Simulation summary

Cs4BiSbO5 in Cm by LAK (remark: doubtful: the cell and its end members may not have kept one structure) => energy of mixing from Cs4Sb2O5 and Cs4Bi2O5 in the Cm structure -3.469 meV/atom